Simulation summary

We ran HSE06 on Cs2U2Te5 (Cmce) and found that its calculated least direct gap is 0.62 eV.

We ran HSE06 on Fr2K4Zn2O5 (C2/m) and found that its calculated least direct gap is 2.88 eV, its calculated band gap with spin-orbit coupling is 2.86 eV and its calculated least direct gap with spin-orbit coupling is 2.88 eV.